| crystal | space group | system | theory | remark | result |
|---|---|---|---|---|---|
| Sc4InN5 | R-3m | neutral Sc vacancy (site 2 of 2), 30-atom cell | DFT (PBEsol) | doubtful: the moment doesn't fit the electron count, so bands are partly filled on this k-mesh | total spin moment ms of the cell 1.929 μB; highest spin moment of any atom 0.285 μB |
| La2BiTe | I41/amd | - | r²SCAN+SOC | - | electronic density of states near the Fermi level (within about 0.4 eV) 0.513 states/eV per atom |